Computed values

At the DFT (r2SCAN) level, Nb5B3C (Cmcm) shows a volume of 12.3 Å³ per atom.
According to DFT (r2SCAN), CaBiO$_2$Br (I4mm) has a volume of 19.8 Å³ per atom.